Computed values

## InHClF (space group Pmmm)
PBE+D3(BJ) results
remark: doubtful: it includes the strain energy of another functional's geometry
excess enthalpy over a mechanical mixture of P4/mmm InHF2 and P4/mmm InHCl2: 0.808 meV atom⁻¹